Compound & Space group & Method & Remark & Result & experiment \\
\hline
Cu$_2$MgSiSe$_4$ & P$\bar{3}$m1 & PBE & - & D(E) averaged from about 0.2 eV below to about 0.2 eV above E$_F$ 0.467 states/eV per atom & - \\
NbVO$_4$ & Cmmm & PBEsol & not the ground state & highest spin magnetic moment among all atomic sites 1.073 μ_B & - \\
ordered Cd$_{0.2}$Hg$_{0.8}$S & I$\bar{4}$m2 & r2SCAN & - & lowest Γ-point phonon frequency excluding acoustic modes (imaginary reported as negative) 19.40 cm^-1 & - \\
α-Ga$_2$O$_3$ & R$\bar{3}$c & HSE06@PBE & - & calculated band gap 3.97 eV & band gap 5.1 eV (α, corundum) \\